* bare Si(100), with buckled dimers (p(2×2)), reaction Ti(NMe2)4 → Ti(NMe2)3* + NMe2* (dissociative adsorption), 1.18 nm² slab cell: r2SCAN+rVV10 (remark: crowded by its periodic images) ZPE(TS) − ZPE(adsorbed state) 0.04 eV